Relaxed structures from a DFT study of these cases:
- a 2-atom Rh cluster on β-Si3N4(10-10) with 4.5 NH2 and 4.5 NH per nm²
- a single Rh adatom on β-Si3N4(10-10) with 4.5 NH2 and 4.5 NH per nm²
- a 3-atom Rh cluster on β-Si3N4(10-10) with 4.5 NH2 and 4.5 NH per nm²
- a 4-atom Rh cluster on β-Si3N4(10-10) with 4.5 NH2 and 4.5 NH per nm²
- a 5-atom Rh cluster on β-Si3N4(10-10) with 4.5 NH2 and 4.5 NH per nm²
- a 6-atom Rh cluster on β-Si3N4(10-10) with 4.5 NH2 and 4.5 NH per nm²

They can include metastable forms and reference structures, such as a clean host or a free molecule. Learned potentials proposed many of the starting structures, and made any amorphous part.

A slab (H30N54Rh6Si36, net moment 2 μB), relaxed in PBEsol with the first 48 atoms held:
126
Lattice="11.5584 0 0 -1.5723 11.451 0 0 0 27.6" pbc="T T F"
H 10.956 0.417 2
H 8.768 2.326 2
H 6.58 4.234 2
H 4.391 6.142 2
H 2.203 8.051 2
H 0.014 9.96 2
H 4.838 0.961 3.159
H 2.649 2.87 3.159
H 0.461 4.778 3.159
H 9.831 6.686 3.159
H 7.642 8.595 3.159
H 5.454 10.504 3.159
Si 10.872 0.317 3.477
Si 8.683 2.225 3.477
Si 6.495 4.134 3.477
Si 4.306 6.042 3.477
Si 2.118 7.951 3.477
Si -0.071 9.859 3.477
N 5.232 0.477 3.956
N 9.247 0.663 3.975
N 3.044 2.386 3.956
N 7.058 2.571 3.975
N 0.855 4.294 3.956
N 4.87 4.48 3.975
N 10.225 6.203 3.956
N 2.681 6.388 3.975
N 8.037 8.111 3.956
N 0.493 8.297 3.975
N 5.848 10.02 3.956
N 9.863 10.205 3.975
N 0.355 1.511 4.179
N 9.725 3.42 4.179
N 7.536 5.328 4.179
N 5.348 7.237 4.179
N 3.159 9.145 4.179
N 0.971 11.054 4.179
Si 1.998 1.186 4.629
Si -0.19 3.095 4.629
Si 9.18 5.004 4.629
Si 6.991 6.912 4.629
Si 4.803 8.82 4.629
Si 2.614 10.729 4.629
Si 6.138 1.516 4.997
Si 3.95 3.425 4.997
Si 1.761 5.333 4.997
Si -0.427 7.242 4.997
Si 8.943 9.15 4.997
Si 6.754 11.059 4.997
N 7.265 0.609 5.929
N 5.06 2.5 5.943
N 7.878 10.142 5.95
N 2.889 4.431 5.964
N 0.702 6.328 5.969
N 10.056 8.222 5.956
N 2.102 1.299 6.36
N -0.102 3.188 6.361
N 9.263 5.067 6.372
N 7.091 6.98 6.356
N 4.927 8.949 6.371
N 2.708 10.842 6.364
Si 3.205 0.369 7.321
Si 1.023 2.271 7.32
Si 10.379 4.137 7.346
Si 8.212 6.067 7.328
Si 6.031 7.982 7.295
Si 3.837 9.924 7.309
Si 7.41 0.796 7.649
Si 5.173 2.642 7.665
Si 2.989 4.561 7.703
Si 0.814 6.444 7.709
Si 10.172 8.35 7.686
Si 8.025 10.304 7.684
N 9.038 0.439 8.101
N 6.814 2.352 8.101
N 4.623 4.199 8.175
N 0.243 8.013 8.191
N 9.644 9.921 8.185
N 4.141 1.421 8.336
N 1.961 3.328 8.332
N -0.225 5.213 8.306
N 2.457 6.136 8.267
N 5.136 6.942 8.346
N 9.113 7.154 8.304
N 6.957 9.05 8.289
N 4.683 11.089 8.292
N 0.15 1.242 8.381
N 7.323 5.066 8.449
N 2.921 8.894 8.359
N 0.74 10.793 8.41
N 9.497 3.131 8.458
H 5.539 0.162 8.834
Si 7.877 3.463 8.872
Si 5.675 5.383 8.865
Si 3.553 7.371 8.89
Si 1.291 9.215 8.857
Si -0.911 11.144 8.879
H 3.565 1.792 9.097
H 1.408 3.634 9.137
Si 10.143 1.601 9.165
H 7.284 8.609 9.179
H -0.485 5.246 9.292
H 8.946 7.133 9.313
Rh 6.224 10.584 9.683
N 7.698 3.202 10.626
N 5.524 5.162 10.581
N 3.671 7.545 10.647
N 1.205 8.947 10.573
N -1.059 11.053 10.648
N 10.938 2.345 10.728
H 0.395 2.334 10.845
H 6.84 3.71 10.928
H 0.372 8.493 10.947
Rh 10.078 0.398 11.047
H 4.708 4.681 10.952
H 2.756 7.921 10.973
H -1.131 10.101 11.018
H 8.475 3.638 11.136
H 3.883 6.67 11.135
H 1.25 0.086 11.174
Rh 7.678 1.116 11.174
H 5.851 5.921 11.192
H 1.561 9.658 11.214
Rh 5.201 9.033 11.253
H 10.527 3.006 11.387
Rh 7.651 9.589 11.425
Rh 5.953 10.816 12.713

A slab (H30N54Rh6Si36, net moment 2 μB), relaxed in rev-vdW-DF2 with the first 48 atoms held:
126
Lattice="11.5584 0 0 -1.5723 11.451 0 0 0 27.6" pbc="T T F"
H 10.956 0.417 2
H 8.768 2.326 2
H 6.58 4.234 2
H 4.391 6.142 2
H 2.203 8.051 2
H 0.014 9.96 2
H 4.838 0.961 3.159
H 2.649 2.87 3.159
H 0.461 4.778 3.159
H 9.831 6.686 3.159
H 7.642 8.595 3.159
H 5.454 10.504 3.159
Si 10.872 0.317 3.477
Si 8.683 2.225 3.477
Si 6.495 4.134 3.477
Si 4.306 6.042 3.477
Si 2.118 7.951 3.477
Si -0.071 9.859 3.477
N 5.232 0.477 3.956
N 9.247 0.663 3.975
N 3.044 2.386 3.956
N 7.058 2.571 3.975
N 0.855 4.294 3.956
N 4.87 4.48 3.975
N 10.225 6.203 3.956
N 2.681 6.388 3.975
N 8.037 8.111 3.956
N 0.493 8.297 3.975
N 5.848 10.02 3.956
N 9.863 10.205 3.975
N 0.355 1.511 4.179
N 9.725 3.42 4.179
N 7.536 5.328 4.179
N 5.348 7.237 4.179
N 3.159 9.145 4.179
N 0.971 11.054 4.179
Si 1.998 1.186 4.629
Si -0.19 3.095 4.629
Si 9.18 5.004 4.629
Si 6.991 6.912 4.629
Si 4.803 8.82 4.629
Si 2.614 10.729 4.629
Si 6.138 1.516 4.997
Si 3.95 3.425 4.997
Si 1.761 5.333 4.997
Si -0.427 7.242 4.997
Si 8.943 9.15 4.997
Si 6.754 11.059 4.997
N 7.263 0.606 5.932
N 5.058 2.497 5.95
N 2.886 4.427 5.968
N 0.699 6.327 5.973
N 10.053 8.222 5.962
N 7.879 10.142 5.951
N 2.103 1.292 6.363
N -0.104 3.18 6.364
N 9.263 5.062 6.376
N 7.093 6.981 6.365
N 4.928 8.945 6.378
N 2.711 10.837 6.37
Si 3.209 0.368 7.329
Si 1.025 2.27 7.325
Si 8.215 6.065 7.338
Si 6.035 7.985 7.312
Si 3.841 9.921 7.322
Si 10.383 4.137 7.353
Si 7.423 0.798 7.651
Si 5.181 2.647 7.675
Si 2.993 4.564 7.71
Si 0.817 6.447 7.718
Si 10.178 8.355 7.696
Si 8.031 10.317 7.684
N 9.043 0.442 8.112
N 6.823 2.353 8.114
N 4.632 4.209 8.179
N 0.251 8.022 8.195
N 9.649 9.93 8.193
N 4.153 1.418 8.335
N 1.961 3.333 8.326
N -0.23 5.221 8.312
N 2.463 6.142 8.268
N 9.113 7.159 8.314
N 6.967 9.06 8.31
N 4.719 11.07 8.306
N 0.159 1.243 8.397
N 5.145 6.952 8.381
N 2.931 8.903 8.394
N 0.752 10.799 8.433
N 9.502 3.134 8.472
N 7.331 5.07 8.471
H 5.606 0.109 8.9
Si 7.884 3.466 8.892
Si 5.681 5.386 8.89
Si 3.552 7.37 8.917
Si 1.295 9.218 8.884
Si -0.898 11.147 8.893
H 7.37 8.569 9.124
Si 10.161 1.614 9.18
H 3.668 1.695 9.189
H 1.499 3.542 9.212
H -0.389 5.166 9.318
H 9.063 7.032 9.327
Rh 6.216 10.546 9.796
N 7.709 3.184 10.647
N 5.517 5.143 10.602
N 1.179 8.954 10.598
N 10.947 2.405 10.741
N 3.645 7.497 10.683
N -1.069 11.082 10.666
H 0.388 2.339 10.944
H 6.855 3.678 10.96
H 4.726 4.626 10.978
H 2.738 7.848 11.033
H 0.342 8.511 10.973
Rh 10.037 0.454 11.098
H 3.873 6.617 11.149
H -1.137 10.138 11.055
H 1.239 0.125 11.184
H 8.484 3.605 11.174
H 5.872 5.854 11.249
Rh 7.601 1.081 11.278
H 1.56 9.641 11.25
H 10.53 3.106 11.354
Rh 5.181 9.009 11.372
Rh 7.638 9.619 11.595
Rh 5.871 10.812 12.876
